Task: estimate the LAK ΔSCF on r2SCAN geometries result for an O atom (neighbours Zn at 2.01 Å (which has 4 O), In at 2.13 Å (5 O), In at 2.15 Å (5 O), Zn at 2.16 Å (4 O); 2.31 Å from the defect) at an O vacancy (charge +2; the missing O was bonded to 2 In, 1 Ga and 1 Zn; nearest metals In at 2.3 Å, In at 2.3 Å, Zn at 2.5 Å, Ga at 2.9 Å and In at 3.3 Å) in a-InGaZnO (In:Ga:Zn = 5:1:3) (remark: not checked against measurements; a learned potential made the glass; the structure isn't a minimum in HSE06; includes a lasting rearrangement of the glass; without the cell's charged background, about 0.2 eV higher per unit of positive charge).
Answer: oxygen 1s core-level binding energy minus its mean value in the film without defects 0.08 eV

Q: What does PBEsol ΔSCF on r2SCAN+rVV10 geometries give for an O atom (bonded to H and C, and to Zr of the surface) of intact adsorbed acetic acid on bare monoclinic ZrO2(-111) (coverage 0.75 per nm²) (remark: not checked against measurements; at best metastable, as a reacted form is lower)?
A: The ΔBE(O 1s) vs. O bonded to H and C in AcOH(g) is -1.72 eV.

Q: What does RPBE ΔSCF on r2SCAN+rVV10 geometries give for an O atom (bonded to C, and to Ru of the surface) of intact adsorbed COS on Ru(0001), with a quarter layer of O in hcp hollows (2×2) (coverage 0.99 per nm²) (remark: not checked against measurements; partly dissociated, with a bond stretched by over 18%; at best metastable, as a reacted form is lower)?
A: The O 1s core-electron binding energy shift (ΔCEBE) relative to O bound to C in an isolated COS molecule once the adsorbate-free substrate's work function is added is -4.70 eV.

Task: estimate the HSE06 ΔSCF on r2SCAN geometries result for an O atom (neighbours Zn at 1.96 Å (which has 4 O), Zn at 1.97 Å (3 O), Ga at 2.11 Å (5 O), In at 2.19 Å (6 O); 3.38 Å from the defect) at an O vacancy holding one H (charge -1; as H on metal; the missing O was bonded to 1 In, 1 Ga and 2 Zn; nearest metals Ga at 1.9 Å, Zn at 2.1 Å, In at 2.3 Å, Ga at 2.4 Å and Zn at 2.5 Å) in non-crystalline InGaZnO4 formed by cooling at 270 kelvin per picosecond (remark: not checked against measurements; a learned potential made the glass; metals trap two of the electrons, and in HSE06 such forms are almost never as stable as charge +1; without the cell's charged background, about 0.2 eV higher per unit of positive charge).
Answer: oxygen 1s core-level binding energy minus its mean value in the film without defects 0.01 eV